Simulation summary

crystal  symmetry  system  method  remark  result
ZnHg3Se4  Cm  -  MACE-MPA-0 (machine-learned potential)  -  shear sound speed (polycrystalline) 1.401 km/s; Debye temperature Θ_D from the average sound velocity 152.6 K
brownmillerite Ca2MnAlO5  -  substitutional Cl impurity at the O site (ClO) (next to 2 Al), substituted fraction x = 1/20  PBEsol+DMFT  -  largest local d moment surviving at long times in the paramagnet 4.286 μB; max. d-shell μ_inst 4.364 μB
NaLi3C2O6  P-3m1  -  DFT-r2SCAN  -  electron effective mass m* 0.80 m_e
CaMgSb  I4/mmm  -  DFT-r2SCAN  -  average volume per atom 26.7 A^3/atom
LiNbIrAl  F-43m  -  DFT-PBEsol  -  E_form -0.65 eV/atom
Pb6S2Te3Se  Cm  -  DFT-r2SCAN  -  average volume per atom 31.2 A^3/atom
GaAl2N2P  P1  neutral Al-site vacancy (VAl) (site 2 of 4), 24-atom supercell  DFT-r2SCAN  doubtful  net spin magnetization integrated over the cell 0.500 μB; maximum site-projected spin moment 0.262 μB
InAl2AsSb2  Imm2  substitutional Ga impurity at the Al site (GaAl), substituted fraction x = 1/18  DFT-r2SCAN  -  lattice constant a 4.351 angstrom; b-axis lattice constant 12.97 angstrom; c 6.147 angstrom; average bond length at the dopant site (4 nearest neighbors) 2.611 angstrom; ΔV_atom/V_atom -0.048 %